First-principles data

With HSE06 (partly with r²SCAN force constants) + T-matrix and Boltzmann transport, we obtain for Ga on C's site in 4H-SiC [P63mc] (4H polytype, hexagonal (h) C site, charge +2, 3 unpaired electrons, no free-carrier scattering, averaged over directions) (remark: the same calculation in r2SCAN missed its lab check on dopants that give free carriers; the defect's scattering is probably a little low; leaves out scattering by the defect's spin or reorientation; rough, as it's largely extrapolated to long waves; from a small supercell, whose images affect the defect strongly) a kL (300 K, defect conc. 1e21 cm⁻³) of 61.2 W/mK.
With HSE06 (partly with r²SCAN force constants) + T-matrix and Boltzmann transport, we obtain for B substituting for Ga in monoclinic Ga2O3 (neutral, B off-center at the tetrahedral Ga site, defect concentration 1 × 10²⁰ cm⁻³, directionally averaged) (remark: the same calculation in r2SCAN missed its lab check) a phonon thermal conductivity at 300 K with the defect's mass mismatch but unchanged force constants of 15.6 W/mK and a phonon thermal conductivity at 300 K with defect-induced force-constant changes but no mass difference of 14.0 W/mK.
Calculations on O substituting for As in zinc-blende GaAs [F-43m] (uncharged, unpaired electrons: 1, O shifted off its ideal site, 1E20 defects per cm³) with r²SCAN + T-matrix and Boltzmann transport (remark: this method missed its lab check; leaves out scattering by the defect's spin or reorientation) yield a phonon thermal conductivity at 300 K with the defect's mass mismatch but unchanged force constants of 36.6 W/mK and a phonon thermal conductivity at 300 K with defect-induced force-constant changes but no mass difference of 19.6 W/mK.
Calculations on N substituting for O in alpha-Al2O3 (charge state +5, off-site N (interstitial–vacancy-like), free-carrier scattering neglected, defect concentration 1×10²⁰ cm⁻³, directionally averaged) with HSE06 (partly with r²SCAN force constants) + T-matrix and Boltzmann transport (remark: the same calculation in r2SCAN missed its lab check on dopants that give free carriers; the defect's scattering is probably a little low) yield a phonon thermal conductivity at 300 K with defect-induced force-constant changes but no mass difference of 24.2 W/mK.